DFT results

transition-state theory on rev-vdW-DF2//r2SCAN+rVV10 gives the reaction C4H7O2* + H2 → nPrCOOH + H* at a full inhibitor layer of butanoic acid (bound by nPrCOOH + OH* → C4H7O2* + H2O; 3.4 per nm²) on amorphous SiO2 with 4.1 OH per 100 Å² of surface (1.45 nm² supercell, gas pressure 10 Pa) (remark: r2SCAN+rVV10 missed its lab check on layers' densities and losses; one patch of a glass that a learned potential made; the slab has a lower form) an Arrhenius desorption energy E_des of the gaseous product, T = 250 °C of 0.64 eV and a log10[k_des(product) (s⁻¹)] at 250 °C of 11.5.